First-principles data

With r2SCAN, we obtain for intermetallic Hf4PdZn3 (P4/mmm, No. 123) a small-sphere absorption in water over the 400–700 nm range of 16 μm²/μm³ and a small-sphere absorption in water over the 700–1350 nm range of 4.4 μm²/μm³.

With r2SCAN, we obtain for Ca3MgCu2 (C2/m) a small-sphere absorption in water over the 400–700 nm range of 48 μm²/μm³ and a small-sphere absorption in water over the 700–1350 nm range of 5.3 μm²/μm³.

With r2SCAN, we obtain for magnesium nickel silicide (MgNi2Si) (P6_3/mmc, No. 194) a small-sphere absorption in water over the 400–700 nm range of 24 μm²/μm³ and a small-sphere absorption in water over the 700–1350 nm range of 7.5 μm²/μm³.

Calculations on TaGe2 (P6222) with r2SCAN yield a small-sphere absorption in water over the 400–700 nm range of 7.5 μm²/μm³ and a small-sphere absorption in water over the 700–1350 nm range of 4.0 μm²/μm³.

With r2SCAN, we obtain for intermetallic Ba2Sr6PdAu (Fm-3m, No. 225) a small-sphere absorption in water over the 400–700 nm range of 47 μm²/μm³ and a small-sphere absorption in water over the 700–1350 nm range of 9.3 μm²/μm³.

Calculations on Pd2AgTl (P4/mmm) with r2SCAN yield a small-sphere absorption in water over the 400–700 nm range of 20 μm²/μm³ and a small-sphere absorption in water over the 700–1350 nm range of 4.2 μm²/μm³.

Calculations on YMo2Ge2C (P4/mmm, No. 123) with r2SCAN yield a small-sphere absorption in water over the 400–700 nm range of 13 μm²/μm³ and a small-sphere absorption in water over the 700–1350 nm range of 5.0 μm²/μm³.

With r2SCAN, we obtain for scandium nickel rhodium boride (Sc2Ni2Rh4B) (I4/mmm, No. 139) a small-sphere absorption in water over the 400–700 nm range of 11 μm²/μm³ and a small-sphere absorption in water over the 700–1350 nm range of 4.7 μm²/μm³.